Computed values

We ran r²SCAN on hexagonal Sc2InC (P6_3/mmc, No. 194) and found that its C p partial density of states at the Fermi level is 0.004 per eV per atom of any kind.
We ran r²SCAN on Y2ReC2 (Pnma) and found that its C p partial density of states at the Fermi level is 0.052 per eV per atom of any kind.